Calculations on Ba4MnCuSi6 in Fmm2 with r2SCAN+rVV10 (remark: not the ground state) yield a magnetic moment per atom of 0.4 Bohr magnetons per atom.
Calculations on Cu at the Co position (CuCo) in Heusler TiCo2Al in Fm-3m (1 out of 16) with r2SCAN+rVV10 yield a N(E) within ~0.4 eV of E_F of 0.355 states/eV per atom, a total spin magnetic moment of the cell of 9.995 Bohr magnetons and a largest single-site spin moment (m_max) of 1.022 Bohr magnetons.
Calculations on Co6Ni5 in P-1 with HSE06 (remark: doubtful: it includes the strain energy of another functional's geometry) yield a formation enthalpy of -0.1 eV/atom.
Calculations on Sn3SiGe in Imma with optB86b-vdW (remark: doubtful: it includes the strain energy of another functional's geometry) yield a formation enthalpy of 0.1 eV/atom.
Calculations on a neutral P vacancy (site 4 of 4) in HfZr3P4 in P3m1 (32-atom cell) with r2SCAN yield a mean radial displacement of the defect's first coordination shell (positive outward) of 0.025 Å and a largest host-atom relaxation distance of 0.069 Å.
With PBEsol, we obtain for HfTiCu in I4mm a formation enthalpy of -0.1 eV/atom.
With LDA, we obtain for Cu2Ni3Pd2 in Cm (remark: doubtful: it includes the strain energy of another functional's geometry) a Cu2Pd5–Cu2Ni5 mixing energy (C2/m endmembers as reference) of 36.07 meV per atom.
Calculations on Ca2SnO4 in Imma with TPSSh yield a calculated maximum bandgap in the neighbourhood of the Fermi energy of 3.315 eV and a calculated E_gap (HOMO-LUMO) of 3.315 eV. As measured, Ca2SnO4 (Pbam) has a band gap of 5.05 eV.
Calculations on a neutral P-site vacancy (VP) (site 5 of 5) in Ga5AlNP5 in Pm (24-atom simulation cell) with HSE06 yield a calculated maximum bandgap in the neighbourhood of the Fermi energy of 0.717 eV and a calculated E_gap (HOMO-LUMO) of 0.000 eV.
With r2SCAN, we obtain for a USbTe(100) slab in P4/nmm (10.6 Å thick film) a N(E) within ~0.2 eV of E_F of 0.918 states/eV per atom, a spin polarization ratio near the Fermi energy of 97.00 % and a largest single-site spin moment (m_max) of 2.681 Bohr magnetons.
Calculations on the (100) surface of MgRh2Zn2 in P4/mbm (6.9 Å film) with PBEsol yield an E_surf of 1.8 J/m^2.
Calculations on a (11-20) slab of RaO (approximately 12 Å thick, with Ba on the outermost Ra sites) with HSE06 yield an electron affinity of 0.6 eV.
With r2SCAN, we obtain for the (101) surface of Ti2Cr in I4/mmm (14.5 Å film) a mean distance to the closest neighbouring atom of 2.500 Å, a film thickness t from the outermost nuclear positions of 13.42 Å and a shortest interatomic distance d_min of 2.408 Å.
With PBEsol, we obtain for RbHgBiBr6 in P312 a m_e* of 0.71 m₀.
Calculations on Ti2Mo2S7Te in P3m1 with OFR2 yield a N(E) within ~0.4 eV of E_F of 0.321 states/eV per atom, a spin polarization ratio near the Fermi energy of 21.14 % and a largest single-site spin moment (m_max) of 0.492 Bohr magnetons.
Calculations on an Y6CSe5(010) slab in C2/m (5.9 Å thick film) with LDA yield a N(E) within ~0.2 eV of E_F of 0.680 states/eV per atom.
Calculations on FrK2CrO4 in I-42m with PBEsol yield a formation enthalpy of -1.9 eV/atom.
Calculations on Pd7Cu4Ga in P-3m1 with PET-OMAD-S (machine-learned potential) yield a bulk modulus B_0 of 173 GPa.
With HISS, we obtain for the (010) surface of NbW4Mo2 in Fmm2 (8.9 Å film) a N(E) within ~0.2 eV of E_F of 0.551 states/eV per atom.
Calculations on a (100) slab of Rh2Ge (film thickness ~11 Å) with PBEsol yield a calculated band gap of 0.0 eV.
Calculations on Y at the In position (YIn) in L12 Pt3In (Y doping level: 12.5%) with TASK yield a N(E) within ~0.4 eV of E_F of 0.636 states/eV per atom.
With r2SCAN, we obtain for O at the N position (O_N) (next to 3 Ta and 3 V) in TaNbV2N4 in P-6m2 (1 out of 16) a lattice parameter a of 2.872 Å, a unit-cell parameter c of 10.80 Å, a ⟨d_NN⟩ (dopant site, 6-fold coordination) of 2.178 Å and a volume change per atom of 0.289 %.
Calculations on an ordered Hg0.6Zn0.4Te(100) slab in C2 (15.0 Å thick film) with r2SCAN yield a calculated band gap of 1.2 eV.
Calculations on an YPtPdIn(110) slab in F-43m (4.7 Å thick film) with r2SCAN+SOC yield an E_surf of 1.0 J/m^2.